Simulation summary

When Sn3S2Se4 [Cm] is calculated with HSEsol, the calculated bandgap energy is 1.20 eV. When the AuGaPAs (11-20) surface [R3m] (7.8 Å film) is calculated with DFT (PBE), the ionisation energy is 4.65 eV. When a (001)-oriented surface of high-temperature clinoenstatite (magnesium metasilicate) [C2/c] (7.4 Å film) is calculated with DFT (PBEsol), the ionisation energy is 5.94 eV. We ran rev-vdW-DF2 on As replacing Se in WMoSe2Te2 [P-6m2] (1 in 8) and found that its substitution energy is 1.16 eV. We ran DFT (PBEsol) on Zn replacing Al in ordered In1.5Al0.5O3 [R3] (1 in 4) and found that its total spin moment ms of the cell is 1 μ_B and its largest on-site spin moment is 0.126 μ_B. We ran rVV10 on ordered W0.5Mo0.5O3 [Pm] and found that its modulus of rigidity (Hill average) is 48.60 GPa and its aggregate Young's modulus Y (VRH) is 116.7 GPa. We ran RPBE on a neutral In-on-Ga antisite (site 2 of 3) in InGa3O6 [Cm] (30-atom cell, from the pure elements) (remark: doubtful: it includes the strain energy of another functional's geometry) and found that its E_f is 1.85 eV. We ran r2SCAN meta-GGA on a neutral Se antisite on the As site in thallium arsenic selenide [R3m] (28-atom cell) (remark: doubtful: the moment doesn't fit the electron count, so bands are partly filled on this k-mesh) and found that its total spin moment ms of the cell is 0.754 μ_B and its largest on-site spin moment is 0.119 μ_B.